DFT results

Within DFT-r2SCAN, TaV2Co5 (I4/mmm) is found to have a Ta magnetic moment of -0.15 Bohr magnetons and a V magnetic moment of 0.55 Bohr magnetons.

Within DFT-r2SCAN, Y2Ru2Zn (C2/c) is found to have a Ru magnetic moment of 0.34 Bohr magnetons.